Computed values

Compound; System; Method; Remark; Initial-state oxygen 1s core-electron binding energy minus its mean value in the film without defects [eV]; Initial-state chemical shift of the O 1s XPS binding energy from the same atom's defect-free value [eV]
amorphous InGaZnO4 of low density (4.75 g/cm³); "O atom (bonded to 3 In; 2.85 Å from the defect) at interstitial H (charge -1; as H on metal; nearest metals Ga at 1.6 Å, In at 2.2 Å, Zn at 3.5 Å, Zn at 3.8 Å and In at 4.0 Å)"; DFT-r2SCAN; "not checked against measurements; a learned potential made the glass; usually not the lowest form at this charge; without the cell's charged background, about 0.2 eV higher per unit of positive charge; with the core hole its sign may differ"; -0.54; -0.18